[r²SCAN with HSE06 band edges] orthorhombic calcium bismuth tantalate, Bi vacancy defect (remark: further charges may be stable): N_unpaired (q = +3) = 0.00, N_unpaired (q = +2) = 1, N_unpaired (q = +1) = 2, N_unpaired (q = -3) = 0.00
[r²SCAN with HSE06 band edges] BaZnF4 (Cmc21), Ba vacancy (remark: further charges may be stable): N_unpaired (q = -1) = 1, N_unpaired (q = -2) = 0.00
[r²SCAN with HSE06 band edges] Ca2VO4Cl (Pbcm), interstitial H: N_unpaired (q = +1) = 0.00, N_unpaired (q = 0) = 1, N_unpaired (q = -1) = 0.00
[r²SCAN with HSE06 band edges] rhombohedral lanthanum aluminate, interstitial Al (remark: further charges may be stable): N_unpaired (q = +3) = 0.00, N_unpaired (q = +2) = 1
[r²SCAN+rVV10 with HSE06 band edges] TlAgTe (Pnma, no. 62), Fe on the Ag site: N_unpaired (q = +2) = 5, N_unpaired (q = +1) = 4, N_unpaired (q = 0) = 3
[r²SCAN with HSE06 band edges] magnesite (MgCO3) (R-3c), Mg vacancy (remark: further charges may be stable): N_unpaired (q = 0) = 2, N_unpaired (q = -1) = 1, N_unpaired (q = -2) = 0.00
[r²SCAN+rVV10 with HSE06 band edges] BiIn2Se4 (P4/nnc, no. 126), Sb on the Se site: N_unpaired (q = +3) = 0.00, N_unpaired (q = +2) = 1, N_unpaired (q = +1) = 0.00, N_unpaired (q = 0) = 1, N_unpaired (q = -1) = 0.00
[r²SCAN with HSE06 band edges] TmAcWO6 (P312), interstitial H: N_unpaired (q = +1) = 0.00, N_unpaired (q = 0) = 1, N_unpaired (q = -1) = 0.00